Formula; Space group; Case; Theory; Remark; Magnetic moment [μB/atom]; experiment
UYO4; P4/mmm, no. 123; +2.4% biaxial strain in the (001) plane; DFT-HSE06; -; 0.17; -
Cu4AuU; F-43m, no. 216; +1.6% uniaxial strain along [001]; DFT-PBEsol; "not the ground state; doubtful: a reported test of magnetic order or of stability may not show what is said of it"; 0.21; -
Mn3N; P6322, no. 182; -; DFT-r2SCAN; -; 2.29; -
C10H14FeN4O12; P-1, no. 2; -; DFT-HSE06; -; 0.10; -
Rh2O3(II)-type iron sesquioxide; -; -2.25% biaxial strain in the (100) plane, other dimensions held; DFT-r2SCAN; -; 2.00; unstrained Fe2O3 (γ, defect spinel, Fd-3m): saturation moment per atom = 0.5 μB
Fe2MgSr3O9; P-3m1, no. 164; -; DFT-r2SCAN; -; 0.00; -
Mn3Ge; Pm-3n, no. 223; on the lattice of Mo3Ge; DFT-PBEsol; -; 2.42; unstrained Mn3Ge (D0_22, I4/mmm): saturation moment per atom = 0.23 μB (298 K, composition Mn3.4Ge)
NiCo2Sn2; Pmma; on the lattice of NiCo2Ge2; DFT-PBEsol; -; 0.06; -
Cu8U3ScSi8; I4mm, no. 107; +1.5% biaxial strain in the (001) plane; DFT-PBEsol; -; 0.31; -
Pd2USi2; I4/mmm, no. 139; +2.4% biaxial strain in the (001) plane; DFT-PBEsol; -; 0.00; -
Co3RuW2; R-3m, no. 166; on the lattice of Nb2RuCo3; WC; -; 0.44; -
VTi3S4Te4; P3m1; on the lattice of VSn3S4Te4; rVV10; -; 0.10; -
Ga8RuU2; P4/mmm, no. 123; +2.4% uniaxial strain along [001], other dimensions held; DFT-HSE06; "not the ground state; doubtful"; 0.50; -
Mn7Ge; Fm-3m, no. 225; -; DFT-HSE06; -; 3.62; -
NaBaVF6; P312; +1% biaxial strain in the (0001) plane; DFT-PBEsol; -; 0.22; -
Hf2Re3Fe; R-3m; -; DFT-PBEsol; -; 0.38; -
Tl3Pu; Pm-3m, no. 221; +4.5% biaxial strain in the (111) plane; r2SCAN+SOC; -; 0.00; -
Ni5Zn; P-62m, no. 189; -; DFT (LDA); -; 0.29; -
Ni5Pd3; P4/mmm, no. 123; -; WC; -; 0.54; -
VHf; Pm-3m, no. 221; spins parallel; PBEsol+SOC; -; 0.93; -
Ni3PtFe; Imm2, no. 44; on the lattice of FeCoNi3; DFT-HSE06; -; 1.14; -
RhFe2Cr; I4/mmm, no. 139; -; DFT (LDA); doubtful; 0.39; -
InCu3AuCo; P3m1, no. 156; on the lattice of PdAuCu3In; HSEsol; -; 0.32; -
Mn5Au6; Immm, no. 71; at 4 GPa; DFT-PBEsol; -; 0.37; -